First-principles data

At the DFT-r2SCAN level, an H atom (neighbours Ga at 1.62 Å (which has 3 O), In at 2.01 Å (4 O); nearest O at 2.51 and 2.69 Å) at an O vacancy holding one H (charge 0; as H on metal; the missing O was bonded to 1 In, 1 Ga and 1 Zn; nearest metals Ga at 1.8 Å, In at 2.1 Å, Zn at 2.5 Å, Ga at 2.9 Å and Zn at 3.1 Å) in amorphous indium gallium zinc oxide with an atomic ratio of In:Ga:Zn = 1:2:1 (remark: a learned potential made the glass; it may ionize in a larger cell; this form is never the stable one in HSE06) shows an atomic s spin population ρs in the PAW sphere of 0.012 electrons. According to HSE06 on r2SCAN geometries, an O atom (neighbours Zn at 1.95 Å (which has 4 O), In at 2.18 Å (5 O), In at 2.21 Å (4 O), In at 2.26 Å (5 O); 3.16 Å from the defect) at an O vacancy (charge +1; the missing O was bonded to 2 In and 1 Zn; nearest metals In at 1.9 Å, In at 2.2 Å, Zn at 2.5 Å, Ga at 3.4 Å and Ga at 3.6 Å) in amorphous InGaZnO4 (remark: a learned potential made the glass; this form is never the stable one in HSE06) has an atomic s spin population ρs in the PAW sphere of 0.004 electrons and an α minus β p-electron population in the atom's PAW sphere of 0.036 electrons. According to HSE06 on r2SCAN geometries, an O atom (neighbours Ga at 1.89 Å (which has 4 O), Ga at 2.01 Å (5 O), In at 2.16 Å (5 O), In at 2.37 Å (3 O); 4.93 Å from the defect) at an O vacancy holding one H (charge 0; as H on metal; the missing O was bonded to 2 In and 1 Ga; nearest metals Ga at 1.6 Å, In at 2.2 Å, In at 2.7 Å, Ga at 3.1 Å and Ga at 3.4 Å) in In-Ga-O in the amorphous phase (In:Ga at. ratio 1:2) (remark: a learned potential made the glass; this form is never the stable one in HSE06) has an atomic s spin population ρs in the PAW sphere of 0.009 electrons and an α minus β p-electron population in the atom's PAW sphere of 0.052 electrons. At the HSE06 on r2SCAN geometries level, an H atom (neighbours Ga at 1.68 Å (which has 4 O), Zn at 1.82 Å (4 O); nearest O at 2.50 and 2.60 Å) at an O vacancy holding one H (charge 0; as H on metal; the missing O was bonded to 2 Ga and 1 Zn; nearest metals Ga at 1.9 Å, Ga at 2.0 Å, Zn at 2.3 Å, Ga at 3.2 Å and Ga at 3.3 Å) in Ga-Zn-O in the amorphous phase (Ga:Zn at. ratio 5:1) (remark: a learned potential made the glass; it may ionize in a larger cell; this form is never the stable one in HSE06) shows an atomic s spin population ρs in the PAW sphere of 0.017 electrons. According to HSE06 on r2SCAN geometries, an O atom (neighbours Ga at 1.78 Å (which has 3 O), Ga at 1.92 Å (5 O), Ga at 1.94 Å (5 O); 3.02 Å from the defect) at an O vacancy holding one H (charge 0; as H on metal; the missing O was bonded to 3 Ga; nearest metals Ga at 1.1 Å, Ga at 1.8 Å, Ga at 3.0 Å, Ga at 3.5 Å and Ga at 3.7 Å) in amorphous Ga2O3 (remark: a learned potential made the glass; this form is never the stable one in HSE06) has an atomic s spin population ρs in the PAW sphere of 0.005 electrons and an α minus β p-electron population in the atom's PAW sphere of 0.064 electrons. According to HSE06 on r2SCAN geometries, an O atom (neighbours In at 2.12 Å (which has 6 O), In at 2.12 Å (4 O), In at 2.14 Å (4 O), In at 2.23 Å (6 O); 2.61 Å from the defect) at an O vacancy (charge +1; the missing O was bonded to 4 In; nearest metals In at 2.0 Å, In at 2.3 Å, In at 2.4 Å, In at 2.6 Å and In at 3.7 Å) in amorphous indium gallium zinc oxide with an atomic ratio of In:Ga:Zn = 5:1:3 (remark: a learned potential made the glass; it may ionize in a larger cell; this form is never the stable one in HSE06) has an atomic s spin population ρs in the PAW sphere of 0.008 electrons and an α minus β p-electron population in the atom's PAW sphere of 0.060 electrons. According to HSE06 on r2SCAN geometries, an In atom (neighbours O at 2.07, 2.08, 2.11, 2.16 and 2.24 Å; nearest metal Zn at 3.12 Å; 3.38 Å from the defect) at interstitial H (charge 0; as H on metal; nearest metals In at 1.9 Å, Ga at 2.5 Å, In at 3.0 Å, Zn at 3.2 Å and In at 3.3 Å) in amorphous indium gallium zinc oxide with an atomic ratio of In:Ga:Zn = 2:1:1 (remark: a learned potential made the glass; the structure isn't a minimum in HSE06; this form is never the stable one in HSE06) has an atomic s spin population ρs in the PAW sphere of -0.002 electrons, an α minus β p-electron population in the atom's PAW sphere of -0.002 electrons and a d contribution to the atomic spin moment inside the PAW sphere of 0.000 electrons. At the LAK on r2SCAN geometries level, an O atom (neighbours Zn at 1.94 Å (which has 5 O), Zn at 1.99 Å (4 O), Ga at 2.11 Å (6 O), In at 2.15 Å (5 O); 2.35 Å from the defect) with the most spin in its sphere at interstitial H (charge 0; as H on metal; nearest metals Zn at 1.7 Å, Zn at 1.7 Å, Ga at 2.7 Å, Zn at 3.1 Å and In at 3.2 Å) in amorphous In-Ga-Zn oxide (In:Ga:Zn = 1:1:2) (remark: a learned potential made the glass; the structure isn't a minimum in HSE06; this form is never the stable one in HSE06) shows an atomic s spin population ρs in the PAW sphere of 0.006 electrons and an α minus β p-electron population in the atom's PAW sphere of 0.175 electrons.